First-principles data

MgO4Y2 in Imma, no. 74 by GGA-PBEsol => lowest optical phonon frequency at Γ (imaginary shown as negative) 101.2 cm-1, average electronic part of the relative permittivity 3.905, Tr(κL)/3 at 300 K 6.350 W/mK, Tr(κL)/3 at 300 K with zero isotopic mass variance 6.357 W/mK, long-wavelength index of refraction (isotropic average) 1.976